r2SCAN+rVV10 predicts that bis(N,N'-diisopropylacetamidinato)manganese adsorbed on α-cristobalite SiO2(101) with 4.9 single silanols per nm² (coverage 0.61 per nm², intact) (remark: at best metastable, as a reacted form is lower in r2SCAN+rVV10) has a net Bader charge on the adsorbate of 0.11 e, a vacuum level shift on adsorption of -0.59 eV and a magnitude of the adsorbate's Hirshfeld spin moment of 4.93 μB. r2SCAN+rVV10//rev-vdW-DF2 predicts that the surface reaction SiI(ads) + H(ads) → HI(ads) + Si(ads) on Si-terminated IrSi(011) (lattice parameters b < a < c) (remark: the same calculation in rev-vdW-DF2 missed its lab check; an adsorbate has partly split; no saddle, and the path may rise further; the top lies below the separated reactants or products) has an energy of the proposed path's top above the separately adsorbed reactants of 1.30 eV. a collision-limit estimate on ωB97M(2)//PBE0-D3(BJ) gives the gas-phase reaction [Ga(NMe2)3]2 → 2 Ga(NMe2)3 (remark: not checked against measurements) a log10 of an upper bound on the high-pressure rate constant in s⁻¹ (200 °C) of 2.5, a log10 of an upper bound on the high-pressure rate constant in s⁻¹ (300 °C) of 5.5 and a log10 of an upper bound on the high-pressure rate constant in s⁻¹ (400 °C) of 7.7. harmonic transition-state theory on r2SCAN+rVV10//rev-vdW-DF2 gives the reaction Al(C2H5)2(EtCp)* → Al(C2H5)(EtCp)* + C2H5* on Al/Co-terminated CoAl(110) (remark: the same calculation in rev-vdW-DF2 missed its lab check on barriers; the program warned about an electronic state; the slab's lower magnetic state isn't used) a log10 of the backward rate constant in s⁻¹ (300 °C, per site at unit coverages) of 6.9. B3LYP-D4/C-PCM gives the transition state in the aqueous cleavage of the Si-O bond of Si(OSiH3)(CH3)2-OSiH3 (a cluster model of a low-k organosilicate) by H3PO4 (3 further explicit waters, etchant at 1 mol/L, direct path with no adduct; at this point: Si-O forms, Si-O breaks and 4 H transfers) a Si-O distance (bond to the leaving group) of 1.842 Å, a magnitude of the imaginary frequency of 250 cm-1, a Si-O distance (forming bond) of 2.029 Å and an angle between the forming bond and the bond to the leaving group of 172 degrees. optB88-vdW//r2SCAN+rVV10 gives the reaction SiMe3Cl → SiMe3* + Cl* (SiMe3Cl = chlorotrimethylsilane) on a-HfO$_{2}$ (6.7 OH/nm²) (1.19 nm² cell) (remark: r2SCAN+rVV10 missed its lab check on barriers; a lower path may exist; one patch of a glass that a learned potential made) an activation barrier (from the adsorbed state) of 1.03 eV and a transition-state energy (relative to the separated reactants) of 0.09 eV. ωB97M-V//ωB97X-D3(BJ) gives the gas-phase dissociation W(tBu)F5⁻ → W(tBu)F4 + F⁻ (remark: not checked against measurements) a dissociation energy at 0 K of 3.71 eV. hybrid DFT (HSE06) predicts that ZrTiAs (I4/mmm) (r2SCAN structure) has a mean Fermi velocity of 5.33 ×10⁵ m/s. rev-vdW-DF2 predicts that the Al-terminated Al$_{3}$Ta(110) surface with one Al atom at 4.0 Å depth replaced by Cl has a height of Cl above the clean surface's top atoms of -3.62 Å, a displacement of Cl from the lattice site of 0.35 Å, a distance from Cl to the nearest Ta of 2.43 Å, a distance from Cl to the nearest Al of 2.82 Å, a Bader charge of Cl of -0.93 e and a largest displacement of a host atom of 0.11 Å. PBEsol ΔSCF on r2SCAN+rVV10 geometries gives a surface O atom (bonded to 4 In; 1.9 Å below the surface's top heavy atom; one of 9 alike) of bixbyite-phase In$_{2}$O$_{3}$(111) after hydroxylation, with 3.4 OH/nm² in bridging positions a core-level O 1s binding energy (from the vacuum level, calibrated to one measured line) of 534.19 eV and a core-level O 1s binding-energy shift (relative to the substrate's own line) of 0.14 eV. r2SCAN+rVV10 predicts that ZrO$_{2}$:Ga (Pca2₁, 6.25% cation-site substitution, 1.56% of O sites vacant for charge balance) ((001) film at +1% biaxial strain, one quasi-random Zr30Ga2O63 cell) has a volume per cation site of 34.21 Å³, a mean polar displacement of the anions from their fluorite sites of 0.227 Å and a mean in-plane stress (positive if tensile) of 3.9 GPa. HSE06 on r2SCAN+rVV10 geometries predicts that perovskite CaTiO$_{3}$ with 1 Mg and 2 Ta both substituting for Ti per 8 formula units (lowest arrangement found, stress-free, space group P1) (remark: not checked against measurements) has a theoretical band gap of 3.93 eV. B3LYP-D4/C-PCM gives the Si-O bond-breaking step in wet etching of Sn silicate by aqueous HF$_{2}$⁻ (cluster model Si(OH)$_{3}$-OSn(OH)$_{3}$) (3 further explicit waters, etchant at 1 mol/L, associative path) (remark: this method missed its lab check; the metal has fewer neighbors than in many solids, so may react far more easily than its film; the metal may hold too few waters; forms with a further bridge, which can be much lower, were left out) a Gibbs energy rise at 25 °C (between the two points that set ωB97M-V's barrier) of 56.0 kJ/mol. optB88-vdW//r2SCAN+rVV10 predicts that the reaction RuO4 → RuO3* + O* at a full inhibitor layer of butanal (bound by butanal → C4H7O* + ½ H2; 3.8 per nm²), less one molecule per cell, on clean Ru(0001) surface (1.57 nm² cell) (remark: not checked against measurements; from a constrained structure, not a true saddle; its electronic state is in doubt; the inhibitors move aside, over an unknown barrier) has a transition-state energy (relative to the separated reactants) of -3.90 eV and a shift of the transition-state energy by the inhibitor (inhibited less uninhibited surface, each at its best site) of 0.66 eV. optB88-vdW//rev-vdW-DF2 gives Ir(CF$_{3}$C(O)CC(CF$_{3}$)O)(CO)$_{2}$(ads) → Ir(CO)$_{2}$(ads) + CF$_{3}$C(O)CC(CF$_{3}$)O(ads) on Ir(111) (remark: this method puts whole depositions too far uphill) a reaction energy (each species adsorbed separately) of 0.08 eV. r2SCAN+rVV10 predicts that Hf$_{0.5}$Zr$_{0.5}$O$_{2}$ (polar orthorhombic, No. 29) doped with La and Ta on 6.25% and 6.25% of the cation sites respectively (stress-free, one quasi-random Hf14Zr14La2Ta2O64 cell) has a mean Bader charge of La of 2.15 e, a mean Bader charge of Hf of 2.73 e, a mean Bader charge of Zr of 2.69 e, a mean Bader charge of Ta of 3.03 e and a mean Bader charge of O of -1.35 e. HSE06 on r2SCAN geometries gives 3C-SiC (F-43m) with N on 6.25% of the Si sites (3.0×10²¹ cm⁻³) (periodic array of neutral dopants, at the undoped r2SCAN lattice, site symmetry 3m, no spin-orbit coupling) (remark: not checked against measurements; the valence band edge is ill-defined) a shift on doping of the lowest level into which the valence band edge splits (majority spin) of -0.055 eV, a spectral weight of the lowest level into which the valence band edge splits (majority spin) of 61 %, a shift on doping of the second-lowest level into which the valence band edge splits (majority spin) of 0.385 eV and a spectral weight of the second-lowest level into which the valence band edge splits (majority spin) of 22 %. hybrid DFT (HSE06) gives wurtzite GaN co-doped with Li (2.08% of cation sites) and Si (4.17% of cation sites) (stress-free, one quasi-random Ga45Si2LiN48 cell) (remark: this method missed its lab check) a theoretical band gap (counting any defect levels) of 2.84 eV. TASK gives Ti$_{2}$PbC MAX phase (remark: not checked against measurements) a Fermi surface area summed over both spins of 24.0 Å⁻², a mean Fermi velocity of 5.49 ×10⁵ m/s and a density of states at the Fermi level of 0.502 states/(eV atom). DFT (r2SCAN) gives Hf$_{0.5}$Zr$_{0.5}$O$_{2}$:Dy (Pca2₁, 18.8% cation-site substitution, 4.69% of O sites vacant for charge balance) (stress-free, one quasi-random Hf13Zr13Dy6O61 cell, single domain, axis 1 the long one and 3 along the polarization as counted from fluorite) (remark: not checked against measurements; the polar phase is strongly distorted; a more distorted form of the stress-free polar phase is lower) an elastic constant C11 of 314 GPa, an elastic constant C22 of 375 GPa, an elastic constant C33 of 366 GPa, an elastic constant C23 of 130 GPa, an elastic constant C13 of 100 GPa and an elastic constant C12 of 130 GPa. DFT (r2SCAN) predicts that N$_{\mathrm{i}}$ in Ru$_{2}$Al$_{3}$ (I4/mmm) (under 1 bar each of NH3 and H2, if no compound forms) (remark: not checked against measurements) has a log10 of the solubility in N atoms per host atom (100 °C) of -13.5, a log10 of the solubility in N atoms per host atom (400 °C) of -7.2 and a log10 of the solubility in N atoms per host atom (800 °C) of -4.0. B2GP-PLYP-D3(BJ)//ωB97X-D3(BJ) gives the gas-phase dissociative electron attachment e⁻ + MoCp2Me → MoCpMe + Cp⁻ (remark: not checked against measurements) a thermochemical threshold energy at 0 K of 2.60 eV. LAK on r2SCAN geometries predicts that an H atom (neighbours Zn at 1.82 Å (which has 2 O), Zn at 1.83 Å (3 O), Zn at 1.86 Å (3 O); nearest O at 2.83 and 2.91 Å) at an O vacancy holding one H (charge 0; as H on metal; the missing O was bonded to 4 Zn; nearest metals Zn at 1.8 Å, Zn at 1.8 Å, Zn at 2.2 Å, Zn at 2.7 Å and Zn at 3.3 Å) in amorphous gallium-zinc oxide (1:5 Ga:Zn) (remark: not checked against measurements; a learned potential made the glass; it may ionize in a larger cell; this form is never the stable one in HSE06) has an isotropic ¹H hyperfine coupling of 9.7 MHz, a principal ¹H hyperfine value (smallest in size) of 8.3 MHz, a principal ¹H hyperfine value (middle in size) of 8.7 MHz and a principal ¹H hyperfine value (largest in size) of 12.2 MHz. DFT (r2SCAN) predicts that V$_{\mathrm{O}}$ in hexagonal La$_{2}$O$_{3}$ (charge +2, on the O site with 4 La at 2.37 to 2.45 Å, atom: O with 6 La at 2.54 to 3.02 Å, 2.8 Å from the defect) has a Bader charge of O (ground state) of -1.43 e and a change in the Bader charge of O (from the perfect crystal) of 0.01 e.